First-principles data

Calculations on Y2GeP in C2/m with HSE06 hybrid DFT yield a formation energy of -1.28 eV per atom.